First-principles data

Compound  Space group  Theory  Remark  E<sub>mix</sub> (ref. SnAs and YAs, both Fm-3m) [meV atom⁻¹]
YSnAs2  P4/mmm  r2SCAN  doubtful: the cell and its end members may not have kept one structure  93.36